DFT results

1. orthorhombic Zn₄MgS₅ (space group Cmc2₁, #36): r2SCAN, at 0 K, by one route spontaneous polarization 61.6 μC/cm2